1. the aqueous equilibrium [Ru(SO4)(H2O)5]⁺ ⇌ [Ru(SO4)(OH)(H2O)4] + H⁺, ligand, in any protonation state: sulfate: ωB97M-V/SMD//B3LYP-D4 with 12 explicit outer waters (remark: this method missed its lab check; the method's mean absolute error on like measurements is 1.6 log units; a structure keeps a stray imaginary mode) pK_a at 25 °C 3.3, standard free energy of reaction (ΔG°_r, 25 °C) 18.9 kJ mol⁻¹
2. acid dissociation [CeF₄(H₂O)₂]⁻ ⇌ [CeF₄(OH)(H₂O)]²⁻ + H⁺ in aqueous solution: r2SCAN-D4/SMD//B3LYP-D4 with no outer waters and a literature proton hydration energy (remark: the same calculation in ωB97M-V/SMD missed its lab check; the method's mean absolute error on like measurements is 4.0 log units; Ce's f orbital was held fixed, which can move it by several kJ/mol) pK_a at 25 °C 16.6
3. acid dissociation [WO₂F₃(H₂O)]⁻ ⇌ [WO₂F₃(OH)]²⁻ + H⁺ in aqueous solution: DLPNO-CCSD(T)/CBS//B3LYP-D4 plus ωB97M-V/SMD solvation with no outer waters and a literature proton hydration energy (remark: the same calculation in ωB97M-V/SMD missed its lab check; the method's mean absolute error on like measurements is 4.4 log units) pK_a at 25 °C 9.7
4. the aqueous equilibrium [MoO3(OH)]⁻ ⇌ [MoO4]²⁻ + H⁺: LC-ωPBE-D3(BJ)/SMD//B3LYP-D4 with no outer waters and a literature proton hydration energy (remark: the same calculation in ωB97M-V/SMD missed its lab check; the method's mean absolute error on like measurements is 4.1 log units) pK_a at 25 °C 11.8
5. the aqueous equilibrium [MoO2(HPO4)(OH)(H2O)2]⁻ ⇌ [MoO2(PO4)(OH)(H2O)]²⁻ + H2O + H⁺, ligand, in any protonation state: phosphate: ωB97M-V/SMD//B3LYP-D4 with no outer waters and a literature proton hydration energy (remark: this method missed its lab check; the method's mean absolute error on like measurements is 4.1 log units) pK_a at 25 °C 3.0, standard free energy of reaction (ΔG°_r, 25 °C) 17.2 kJ mol⁻¹
6. aqueous-phase reaction Cu(NO₃)(H₂O)₃ → Cu(NO₃)(OH)⁻ + 2 H₂O + H⁺, ligand, in any protonation state: nitrate: LC-ωPBE-D3(BJ)/SMD//B3LYP-D4 with no outer waters and a literature proton hydration energy (remark: the same calculation in ωB97M-V/SMD missed its lab check; the method's mean absolute error on like measurements is 4.1 log units) pK_a at 25 °C 6.6
7. [CeCl(H₂O)₇]²⁺(aq) ⇌ [CeCl(OH)(H₂O)₆]⁺(aq) + H⁺(aq): PBE0-D3(BJ)/SMD//B3LYP-D4 with no outer waters and a literature proton hydration energy (remark: the same calculation in ωB97M-V/SMD missed its lab check; the method's mean absolute error on like measurements is 4.1 log units) pK_a at 25 °C 9.2
8. acid dissociation equilibrium CH₄S ⇌ H⁺ + CH₃S⁻ in aqueous solution, ligand, in any protonation state: methanethiolate: LC-ωPBE-D3(BJ)/SMD//B3LYP-D4 with no outer waters and a literature proton hydration energy (remark: the same calculation in ωB97M-V/SMD missed its lab check; the method's mean absolute error on like measurements is 3.8 log units) pK_a at 25 °C 23.1
9. acid dissociation [CeF₂(H₂O)₆]⁺ ⇌ [CeF₂(OH)(H₂O)₂] + 3 H₂O + H⁺ in water: ωB97M-V/SMD//B3LYP-D4 with no outer waters and a literature proton hydration energy (remark: this method missed its lab check; the method's mean absolute error on like measurements is 4.1 log units) pK_a at 25 °C 10.4, standard free energy of reaction (ΔG°_r, 25 °C) 59.1 kJ mol⁻¹
10. dissociation of [Zr(OH)₂(H₂O)₆]²⁺ into [Zr(OH)₃(H₂O)₃]⁺, H⁺ and 2 H₂O in water: ωB97M-V/SMD//B3LYP-D4 with 12 explicit outer waters (remark: this method missed its lab check; the method's mean absolute error on like measurements is 1.6 log units) pK_a at 25 °C 4.1, standard free energy of reaction (ΔG°_r, 25 °C) 23.5 kJ mol⁻¹
11. loss of H⁺ from [Co(OH)(H₂O)₅]⁺ to give [Co(OH)₂(H₂O)₄] in water: ωB97M-V/SMD//B3LYP-D4 with 12 explicit outer waters (remark: this method missed its lab check; the method's mean absolute error on like measurements is 1.6 log units) pK_a at 25 °C 10.0, standard free energy of reaction (ΔG°_r, 25 °C) 56.9 kJ mol⁻¹
12. loss of H⁺ from [Co(C₆H₅O₂)(H₂O)₄]⁺ to give [Co(C₆H₄O₂)(H₂O)₄] in water, ligand, in any protonation state: catecholate: r2SCAN-D4/SMD//B3LYP-D4 with 12 explicit outer waters (remark: the same calculation in ωB97M-V/SMD missed its lab check; the method's mean absolute error on like measurements is 2.6 log units) pK_a at 25 °C 2.4
13. acid dissociation [MoOF₄(OH)]⁻ ⇌ [MoO₂F₄]²⁻ + H⁺ in aqueous solution: ωB97M-V/C-PCM//B3LYP-D4 with no outer waters and a literature proton hydration energy (remark: the same calculation in ωB97M-V/SMD missed its lab check) pK_a at 25 °C -1.3
14. [Al(NO₃)(H₂O)₅]²⁺(aq) ⇌ [Al(NO₃)(OH)(H₂O)₄]⁺(aq) + H⁺(aq), ligand, in any protonation state: nitrate: LC-ωPBE-D3(BJ)/SMD//B3LYP-D4 with no outer waters and a literature proton hydration energy (remark: the same calculation in ωB97M-V/SMD missed its lab check; the method's mean absolute error on like measurements is 4.1 log units) pK_a at 25 °C 0.3
15. acid dissociation [WO(OH)₄(H₂O)]⁻ ⇌ [WO(OH)₅]²⁻ + H⁺ in aqueous solution: r2SCAN-D4/SMD//B3LYP-D4 with 12 explicit outer waters (remark: the same calculation in ωB97M-V/SMD missed its lab check; the method's mean absolute error on like measurements is 2.6 log units) pK_a at 25 °C 9.4
16. acid-base equilibrium [WOF₅]⁻ + H₂O ⇌ H⁺ + [WOF₅(OH)]²⁻ in water: r2SCAN-D4/SMD//B3LYP-D4 with 12 explicit outer waters (remark: the same calculation in ωB97M-V/SMD missed its lab check; the method's mean absolute error on like measurements is 2.6 log units) pK_a at 25 °C 5.7
17. the aqueous equilibrium [Sb(OH)2(H2O)2]⁺ ⇌ [Sb(OH)3] + H2O + H⁺: r2SCAN-D4/SMD//B3LYP-D4 with 12 explicit outer waters (remark: the same calculation in ωB97M-V/SMD missed its lab check; the method's mean absolute error on like measurements is 2.6 log units) pK_a at 25 °C 0.5
18. loss of H⁺ from [Ru(C₃H₂O₄)(H₂O)₄]⁺ to give [Ru(C₃H₂O₄)(OH)(H₂O)₃] in water, ligand, in any protonation state: malonate: r2SCAN-D4/SMD//B3LYP-D4 with no outer waters and a literature proton hydration energy (remark: the same calculation in ωB97M-V/SMD missed its lab check; the method's mean absolute error on like measurements is 4.0 log units) pK_a at 25 °C -1.2
19. loss of H⁺ from [WO₂(OH)(H₂O)₃]⁺ to give [WO₂(OH)₂(H₂O)₂] in water: DLPNO-CCSD(T)/CBS//B3LYP-D4 plus ωB97M-V/SMD solvation with no outer waters and a literature proton hydration energy (remark: the same calculation in ωB97M-V/SMD missed its lab check; the method's mean absolute error on like measurements is 4.4 log units) pK_a at 25 °C -4.2
20. acid dissociation [VO(O₂)₂(H₂O)]⁻ ⇌ [VO(O₂)₂(OH)]²⁻ + H⁺ in aqueous solution, ligand, in any protonation state: peroxide: ωB97M-V/C-PCM//B3LYP-D4 with no outer waters and a literature proton hydration energy (remark: the same calculation in ωB97M-V/SMD missed its lab check) pK_a at 25 °C 10.9
21. the aqueous equilibrium C3H7NO3 ⇌ C3H6NO3⁻ + H⁺, ligand, in any protonation state: L-serinate: PBE0-D3(BJ)/SMD//B3LYP-D4 with no outer waters and a literature proton hydration energy (remark: the same calculation in ωB97M-V/SMD missed its lab check; the method's mean absolute error on like measurements is 3.8 log units) pK_a at 25 °C 12.1
22. aqueous equilibrium [RuF5(H2O)]²⁻ ⇌ [RuF5(OH)]³⁻ + H⁺: PBE0-D3(BJ)/SMD//B3LYP-D4 with no outer waters and a literature proton hydration energy (remark: the same calculation in ωB97M-V/SMD missed its lab check; the method's mean absolute error on like measurements is 4.1 log units) pK_a at 25 °C 16.0
23. aqueous equilibrium [SiF(OH)4]⁻ ⇌ [SiO2F(OH)]²⁻ + H2O + H⁺: ωB97M-V/SMD//B3LYP-D4 with 12 explicit outer waters plus a DLPNO-CCSD(T) correction found without them (remark: the same calculation in ωB97M-V/SMD missed its lab check; the method's mean absolute error on like measurements is 1.9 log units) pK_a at 25 °C 11.6
24. dissociation of aqueous [VO(OH)₃] into H⁺ and [VO₂(OH)₂]⁻: r2SCAN-D4/SMD//B3LYP-D4 with no outer waters and a literature proton hydration energy (remark: the same calculation in ωB97M-V/SMD missed its lab check; the method's mean absolute error on like measurements is 4.0 log units) pK_a at 25 °C 3.0
25. the aqueous equilibrium [MoO2F3(H2O)]⁻ ⇌ [MoO2F3(OH)]²⁻ + H⁺: PBE0-D3(BJ)/SMD//B3LYP-D4 with no outer waters and a literature proton hydration energy (remark: the same calculation in ωB97M-V/SMD missed its lab check; the method's mean absolute error on like measurements is 4.1 log units) pK_a at 25 °C 11.8
26. the aqueous equilibrium [RuF3(H2O)3] ⇌ [RuF3(OH)(H2O)2]⁻ + H⁺: ωB97M-V/SMD//B3LYP-D4 with 12 explicit outer waters (remark: this method missed its lab check; the method's mean absolute error on like measurements is 1.6 log units) pK_a at 25 °C 6.4, standard free energy of reaction (ΔG°_r, 25 °C) 36.8 kJ mol⁻¹
27. the aqueous equilibrium [Zn(OH)2(H2O)3] ⇌ [Zn(OH)3(H2O)]⁻ + H2O + H⁺: ωB97M-V/C-PCM//B3LYP-D4 with no outer waters and a literature proton hydration energy (remark: the same calculation in ωB97M-V/SMD missed its lab check) pK_a at 25 °C 10.5
28. [Mn(C₃H₄N₂)(H₂O)₅]²⁺(aq) ⇌ [Mn(C₃H₄N₂)(OH)(H₂O)₄]⁺(aq) + H⁺(aq), ligand, in any protonation state: pyrazole: ωB97M-V/C-PCM//B3LYP-D4 with no outer waters and a literature proton hydration energy (remark: the same calculation in ωB97M-V/SMD missed its lab check) pK_a at 25 °C 7.4
29. the aqueous equilibrium [HfCl(OH)(H2O)6]²⁺ ⇌ [HfCl(OH)2(H2O)4]⁺ + H2O + H⁺: PBE0-D3(BJ)/SMD//B3LYP-D4 with no outer waters and a literature proton hydration energy (remark: the same calculation in ωB97M-V/SMD missed its lab check; the method's mean absolute error on like measurements is 4.1 log units) pK_a at 25 °C -2.0
30. dissociation of aqueous [TiO(C₃H₂O₄)(H₂O)₃] into H⁺ and [Ti(C₃H₂O₄)(OH)₃(H₂O)]⁻, ligand, in any protonation state: malonate: r2SCAN-D4/SMD//B3LYP-D4 with no outer waters and a literature proton hydration energy (remark: the same calculation in ωB97M-V/SMD missed its lab check; the method's mean absolute error on like measurements is 4.0 log units) pK_a at 25 °C -0.2
31. aqueous equilibrium C6H11N3O2²⁺ ⇌ C6H10N3O2⁺ + H⁺, ligand, in any protonation state: L-histidinate: r2SCAN-D4/SMD//B3LYP-D4 with 12 explicit outer waters (remark: the method's mean absolute error on like measurements is 2.0 log units) pK_a at 25 °C 0.4
32. dissociation of aqueous [WO(C₂O₄)(OH)₂(H₂O)] into H⁺ and [WO₂(C₂O₄)(OH)(H₂O)]⁻, ligand, in any protonation state: oxalate: PBE0-D3(BJ)/SMD//B3LYP-D4 with 12 explicit outer waters (remark: the same calculation in ωB97M-V/SMD missed its lab check; the method's mean absolute error on like measurements is 2.2 log units; a species often fell apart among outer waters; a structure keeps a stray imaginary mode) pK_a at 25 °C -2.9